amorphous GeS2 network, reaction Ge-S + H2 → Ge-H + H-S of one molecule with one Ge-S bond, at one 2.25 Å bond picked for a low transition state, with the attacked Ge bonded to 4 S, and the leaving S to 2 Ge at an angle of 104° to the bond
functional: transition-state theory on r²SCAN+rVV10
remark: not checked against measurements; a learned potential made the glass; other bonds change too; may be several orders of magnitude too high; the highest of 2 saddles; rough, as the saddle's unstable mode wasn't resolved; includes a lasting rearrangement of the glass; a higher saddle may lie on the way; no tunnelling or back reaction
log10 of the reaction rate per bond in s⁻¹ at 25 °C, in equilibrium with the gas at 1 bar: -5.5

Be (beryllium) in P63/mmc, #194, in shear on (0001) along [2-1-10], other stresses relaxed
functional: DFT-r2SCAN
linear-elastic shear modulus: 175 GPa

HfO2 in Pca21, F on O's site next to Sc on Hf's site, charge -1, spin 1/2, on the O site with 3 Hf at a mean 2.10 Å, about C1 symmetry, nucleus: Sc with 6 O at 2.11 to 2.36 Å and 1 F at 2.14 Å, part of the defect, 3.89 Å from the atom with the most spin
functional: DFT-HSE06
remark: transition-metal guests' couplings missed their lab check; this charge is never the stable one; the electron may be partly the host's own
⁴⁵Sc hyperfine tensor eigenvalue closest to zero: -1.44 MHz
⁴⁵Sc A-tensor principal component of intermediate magnitude: -2.12 MHz
largest-magnitude principal value of the ⁴⁵Sc hyperfine tensor: -3.64 MHz
⁴⁵Sc hyperfine A_iso (core-polarization term): -1.31 MHz

non-polar orthorhombic (Pbcn) HfO2 with La on 12.5% of the cation sites and compensating vacancies on 3.12% of the O sites, with the dopants filling adjacent cation planes in turn, normal to the polar phase's b axis, stress-free, Hf28La4O62 cell
functional: r²SCAN+rVV10
average Bader charge of La: 2.16 e
average Bader charge of Hf: 2.72 e
average Bader charge of O: -1.37 e

reaction Ru(EtCp)(dmpd)* + O* → Ru(EtCp)* + CH3C(CH2)CHC(CH3)CH2O* on Ru(10-11), dmpd: 2,4-dimethylpentadienyl
functional: harmonic transition-state theory on rev-vdW-DF2
remark: this method missed its lab check on barriers; only an estimate, as no saddle converged
log10 of the site-normalized forward rate constant in s⁻¹ at unit coverages, 200 °C: 6.2
log10 of the site-normalized forward rate constant in s⁻¹ at unit coverages, 300 °C: 7.4
log10 of the site-normalized forward rate constant in s⁻¹ at unit coverages, 400 °C: 8.2
log₁₀(k_−1/s⁻¹), reverse step, per site with θ = 1 for each reacting adsorbate, T = 300 °C: -11.7

homogeneous gas reaction in which SiHCl2CH3 and Al(CH3)3 swap ligands to yield SiCl2(CH3)2 and AlH(CH3)2
functional: ωB97M-V//ωB97X-D3(BJ)
remark: not checked against measurements
activation enthalpy at 298 K relative to the separated reactants on the singlet surface: 81.9 kJ mol⁻¹

α-cristobalite SiO2(101) with 4.9 single silanols per nm², reaction Zn-O-H* + LaCp3 → Zn-O-La(C5H5)2* + CpH (next cycle's ligand exchange; following O-H* + ZnMe2 → O-ZnMe* + CH4 and then O-ZnMe* + H2O → O-Zn(OH)* + CH4; the grafted Zn is bonded to one O and one OH of the surface), 1.63 nm² cell
functional: HSE06-D3(BJ)//r²SCAN+rVV10
theoretical energy gap of the unreacted thin slab including surface states: 6.74 eV
vacuum-aligned highest occupied eigenvalue of the initial slab: -8.38 eV
slab LUMO energy relative to vacuum before the reaction step: -1.64 eV

anatase titania, Y_Ti, net spin 2 μB at charge +1 and 1 μB at charge 0
functional: DD-r²SCAN
remark: the same atoms are lower as another defect; the host itself traps this carrier about as well
(+1/0) charge transition level above the VBM: 1.10 eV
(+1/0) charge transition level below the CBM: 2.87 eV